Formula  Case  Theory  Remark  Result
CH2CHC(C)O adsorbed on Ru(10-15)  -  RPBE//rev-vdW-DF2  the same calculation in rev-vdW-DF2 missed its lab check  energy of formation from CH₄(g), H₂O(g) and H₂(g) 4.56 eV
adsorbed [Mo(acac)2] on the (110) surface of molybdenum  acac: acetylacetonate  rev-vdW-DF2  this method missed its lab check  formation energy (reference phases: Mo(s), CH₄(g), H₂O(g), H₂(g)) 5.39 eV